First-principles data

Q: What does RPBE give for Ru substituting on the Cu site at the (211) twin interface in the θ phase CuAl₂ (one solute atom per 0.74 nm²) (remark: not checked against measurements)?
A: The ΔE_seg for the lowest-energy segregation site, bulk CuAl₂ substitutional reference (negative = attractive) is -0.33 eV.

Q: What does CCSD(T)//ωB97X-D3(BJ) give for the gas-phase dissociative ionization e⁻ + HfCl3(OEt) → HfCl2(OEt) + Cl⁺ + 2 e⁻ (remark: not checked against measurements)?
A: The reaction threshold energy from thermochemistry at 0 K is 18.18 eV.

Q: What does r2SCAN+rVV10 give for the band of the antisymmetric C-H stretch of CH3 bonded to N (the lower in wavenumber of 2 such; one mode per cell) at the reacting site after the step SiMe3(NMe2) → SiMe3* + NMe2* on bare hexagonal La₂O₃(0001) (1.2 nm² cell) (remark: such values missed their lab check in r2SCAN+rVV10; the product may have lower forms)?
A: The ν̃_harm is 2953 cm⁻¹, the fundamental frequency in the Morse oscillator model is 2819 cm⁻¹ and the harmonic frequency ω of the deuterated analog (D for H) is 2183 cm⁻¹.

Task: estimate the r2SCAN+rVV10 result for the reaction O-GaEt2* → O-Ga(CH2CH2)* + C2H6 (hydrogen transfer between ligands; following O-H* + GaEt3 → O-GaEt2* + C2H6; the grafted Ga is bonded to one O and one OH of the surface) on α-cristobalite SiO₂(101) terminated by 4.9 non-geminal single silanol groups per nm² (1.63 nm² cell) (remark: not checked against measurements).
Answer: ΔE_rxn (separated products) 2.39 eV

Q: What does r2SCAN give for K solute in ZrSi₂ (Cmcm) (rich limits set by the pure elements or spontaneous vacancies, ignoring other compounds) (remark: this method missed its lab check)?
A: The Q (V_Si mechanism, equilibrium, Zr-rich, from the most stable site) is 0.87 eV and the activation energy for Si-vacancy-mediated diffusion at equilibrium under Si-rich conditions, referenced to the most stable site is 2.67 eV.

Q: What does HISS give for chromium replacing aluminum in AlN (net spin 3 μB at charge 0 and 4 μB at charge -1) (remark: this method missed its lab check)?
A: The (0/-) charge transition level above the VBM is 3.86 eV and the (0/-) charge transition level below the CBM is 2.76 eV.

Q: What does r2SCAN give for F trapped at a vacancy of Ti in RuTi (Pm-3m) (F next to 1 Ru and 4 Ti, one Ru atom moved from its own site to a site of Ti, including the vacancy's formation, F taken from HF with release of H2, removed Ti referred to the pure element) (remark: not checked against measurements)?
A: The solution energy E_sol excluding zero-point energy is 5.05 eV and the zero-point-corrected energy of solution ΔE_sol is 4.99 eV.

Q: What does binary-encounter-Bethe (BEB) theory on G0W0 levels//ωB97X-D3(BJ) give for gaseous ZnI2 (name: zinc diiodide) (remark: not checked against measurements)?
A: The electron impact energy at maximum σ_ion is 58 eV.

Task: estimate the HSE06 on r2SCAN geometries result for a Ga atom (with a share of the trapped electrons; neighbours O at 1.87, 1.87 and 1.89 Å; nearest metal Ga at 2.64 Å; 1.59 Å from the defect) at an O vacancy (charge 0; the missing O was bonded to 1 In and 2 Ga; nearest metals Ga at 1.6 Å, Ga at 1.6 Å, In at 2.3 Å, Ga at 3.5 Å and Ga at 3.8 Å) in amorphous In-Ga-Zn oxide (In:Ga:Zn = 2:3:1) (remark: such values missed their lab check; a learned potential made the glass).
Answer: ⁷¹Ga quadrupole coupling C_Q (eQV_zz/h) -6.9 MHz and quadrupole asymmetry parameter η 0.44

Task: estimate the HSE06 ΔSCF on r2SCAN+rVV10 geometries result for a surface Hf atom (bonded to 6 O, and to O of the adsorbate; 3.1 Å below the adsorbate-free surface's top heavy atom) beside intact adsorbed SOCl2 on amorphous HfO₂ with a surface OH density of 6.7 nm⁻² (coverage 0.84 per nm²) (remark: its lab check passed, but had no case like this; one small patch, and a learned potential made the glass; at best metastable, as a reacted form is lower; less sure for a transition metal in a compound).
Answer: Hf 4f7/2 core-level shift with respect to the substrate line 0.43 eV

Q: What does HSE06 give for C_i near the a-Al₂O₃/a-InGaZn₄O₇ interface (2.0 Å into the amorphous Al2O3 from interface 2, bonded to 1 Al + 2 O at charge +2, bonded to 2 Al + 1 O at charge 0) (remark: one site in one model; one charge is only metastable; includes a wider rearrangement of the stack; not converged with the cell's size; this method missed its lab check; includes rebonding)?
A: The configuration coordinate displacement ΔQ for the +2/+1 transition is 17.9 amu^½ Å.

Q: What does PBE0-D3(BJ)//ωB97X-D3(BJ) give for gaseous TaCl4(hfac) (name: tetrachloro(hexafluoroacetylacetonato)tantalum) (remark: not checked against measurements)?
A: The IP_vert is 10.26 eV, the adiabatic ionization energy is 9.78 eV, the vertical first electron affinity is 2.89 eV, the EA_ad is 3.42 eV and the vertical electron detachment energy of the anion is 4.03 eV.